DFT results

BaPdSe3 (P63/mmc)
functional: r2SCAN meta-GGA
N(E) within ~0.2 eV of E<sub>F</sub>: 0.202 states/eV per atom

Zr<sub>4</sub>GaSi (I422, No. 97), 6 GPa
functional: HSE12
N(E) within ~0.2 eV of E<sub>F</sub>: 0.530 states/eV per atom

Y<sub>3</sub>Os<sub>2</sub>Au (P4/mmm, No. 123)
functional: HSE06 hybrid DFT
N(E) within ~0.2 eV of E<sub>F</sub>: 0.302 states/eV per atom

La<sub>2</sub>Cr<sub>2</sub>CSi<sub>2</sub> (I4/mmm, No. 139), 2 GPa
functional: BLYP
N(E) within ~0.2 eV of E<sub>F</sub>: 0.845 states/eV per atom

TiPtGe (P4/nmm, No. 129), +2.25% (001) biaxial strain, out-of-plane dimension fixed
functional: DFT (PBEsol)
N(E) within ~0.2 eV of E<sub>F</sub>: 0.350 states/eV per atom
strain energy E<sub>s</sub>: 17.21 meV/atom
avg. in-plane stress (+ = tension): 6.568 GPa

AgCu (P4/mmm, No. 123)
functional: r2SCAN meta-GGA
N(E) within ~0.2 eV of E<sub>F</sub>: 0.268 states/eV per atom

2H-niobium disulphide, -1% uniaxial strain parallel to [11-20]
functional: r²SCAN+rVV10
N(E) within ~0.2 eV of E<sub>F</sub>: 0.867 states/eV per atom

MgNi<sub>6</sub>Ga (P4/mmm, No. 123)
functional: HSE06 hybrid DFT
N(E) within ~0.2 eV of E<sub>F</sub>: 0.246 states/eV per atom
spin polarization near E<sub>F</sub>: -38.58 %
Hill-averaged shear modulus G<sub>H</sub>: 67.65 GPa
Hill Young's modulus E<sub>H</sub>: 176.8 GPa
stiffness matrix element C11: 191.5 GPa
stiffness matrix element C12: 132.4 GPa

Pt<sub>3</sub>Ni (P6<sub>3</sub>/mmc, No. 194), 8 GPa
functional: TASK
N(E) within ~0.2 eV of E<sub>F</sub>: 1.553 states/eV per atom
spin polarization near E<sub>F</sub>: -52.03 %
highest spin magnetic moment among all atomic sites: 0.912 Bohr magnetons

CaFe<sub>2</sub>Si<sub>2</sub> (I4/mmm, No. 139), -3% uniaxial strain parallel to [001]
functional: SOGGA11
N(E) within ~0.2 eV of E<sub>F</sub>: 0.919 states/eV per atom
highest spin magnetic moment among all atomic sites: 0.000 Bohr magnetons
strain energy E<sub>s</sub>: 1.698 meV/atom
uniaxial stress σ (positive in tension): -1.783 GPa

Pb<sub>3</sub>GeO (Pm-3m, No. 221)
functional: DFT-LDA
remark: doubtful
N(E) within ~0.2 eV of E<sub>F</sub>: 0.230 states/eV per atom

WNi<sub>4</sub>Ag<sub>3</sub> (I4/mmm, No. 139), in the WPt<sub>4</sub>Ag<sub>3</sub> lattice
functional: r²SCAN+rVV10
N(E) within ~0.2 eV of E<sub>F</sub>: 0.567 states/eV per atom